InAl7N8 [No. 6] by GLLB-SC -> calculated bandgap 4.57 eV
FeNiB2 [Imma], +4.5% biaxial strain in the (001) plane by revPBE -> calculated bandgap 0.00 eV